First-principles data

At the DFT (r2SCAN) level, Zn$_3$Cd$_8$AgTe$_{12}$ (space group P1, no. 1) shows a shear modulus of 12 GPa and a Young's modulus of 34 GPa. At the DFT (r2SCAN) level, an isolated Ge impurity in B2 RhY shows a heat of solution of Ge of -0.85 eV, a heat of solution of Ge at saturation of 0.95 eV, a change of volume by one atom of Ge of 5.5 Å³ and a binding energy of Ge with a vacancy of 0.22 eV.